First-principles data

| compound | space group | case | functional | formation energy [eV] |
|---|---|---|---|---|
| Ti2ZnAl | P4/mmm | neutral C interstitial, 32-atom cell, from the pure elements | PBEsol | -0.7 |